Calculated properties

compound & symmetry & system & functional & result \\
\hline
BaNi$_3$ & R$\bar{3}$m & +1% strain applied along the [0001] axis & r²SCAN & volume 19 Å³ per atom \\
Hf3SnO8 & I-42m & +3.6% biaxial strain in the (001) plane & GGA-PBEsol & volume 12 Å³ per atom \\
K$_2$NaO$_4$Sb & I$\bar{4}$ & - & GGA-PBEsol & elastic constant C33 23.63 GPa; elastic constant C44 12.61 GPa; Poisson's ratio (Hill average) 0.373; longitudinal speed of sound in a polycrystal 3.399 km/s; transverse speed of sound in a polycrystal 1.532 km/s; elastic Debye temperature 195.2 K \\
GeSi$_3$Sn$_2$ & P3m1 & - & WC & energy of formation 0.1 eV per atom \\